First-principles data

Within r2SCAN, Al3Pu(BO3)4 (C2) is found to have a me*[010] of 28 m₀ and a conduction-band effective mass at 2° from the normal to the (001) plane of 32 m₀.
Within r2SCAN, RbBrF2 (R-3m) is found to have a me* (∥ ab) of 1.7 m₀ and an electron effective mass along c of 0.79 m₀.
Within r2SCAN+rVV10, Ba2ZnAs2 (Cmc21) is found to have an electron effective mass along c of 0.38 m₀, an electron effective mass along a of 0.49 m₀ and a me*[010] of 2.1 m₀.
Within r2SCAN+rVV10, β′-As2Te3 (P21/m) is found to have a me*[010] of 0.090 m₀, an electron effective mass along a of 0.096 m₀ and an effective electron mass along c* of 0.22 m₀. Experiment gives As2Te3 (C2/m) an electron mass of 0.36 m_e (300 K).
C₁₀H₁₈Cl₃N₂O₅Tb (P-1, No. 2) was studied in r2SCAN+rVV10, where its me* at 3° from the (010) plane normal equals 2.2 m₀ and its electron effective mass at 3° from the a axis equals 6.4 m₀.
Within r2SCAN, InGaF4 (C2/c) is found to have an electron mass 4° off the c-axis of 0.62 m₀, a me*[010] of 0.72 m₀ and a conduction-band effective mass 4° off the bc-plane normal of 0.73 m₀.
Within r2SCAN+rVV10, Nd₃DyS₆ (R-3, No. 148) is found to have a me* (∥ ab) of 2.4 m₀ and an electron effective mass along c of 1.1 m₀.
La₃YTe₆ (Pnnm, No. 58) was studied in r2SCAN+rVV10, where its electron effective mass along c equals 0.29 m₀, its me*[010] equals 0.46 m₀ and its electron effective mass along a equals 0.61 m₀.
CoSb2O3Cl2 (P-1) was studied in r2SCAN+U+rVV10, where its me* at 17° from [10−1] equals 0.41 m₀, its me* at 7° from [101] equals 0.92 m₀ and its me* at 2° from the (010) plane normal equals 10 m₀.
Within r2SCAN+rVV10, Rb4Re6S13 (C2/c) is found to have a me* at 11° from [10−1] of 1.2 m₀, a me*[010] of 2.5 m₀ and a me* at 10° from [101] of 2.9 m₀.
Sr₅SiSb₂ (Pnma, No. 62) was studied in r2SCAN+rVV10, where its me*[010] equals 0.61 m₀, its electron effective mass along c equals 0.87 m₀ and its electron effective mass along a equals 1.2 m₀.
Within r2SCAN, hexagonal perovskite Ba₃MgRu₂O₉ is found to have a me* (∥ ab) of 2.6 m₀ and an electron effective mass along c of 11 m₀.